DFT results

Within r2SCAN+rVV10, C$_{22}$H$_{32}$N$_2$O$_5$ (P1) is found to have a C$_{44}$ of 3.8 GPa, a C$_{55}$ of 3.6 GPa, a C$_{66}$ of 1.8 GPa, a C$_{14}$ of 0.3 GPa, a C$_{15}$ of -1.7 GPa and a C$_{16}$ of -0.7 GPa.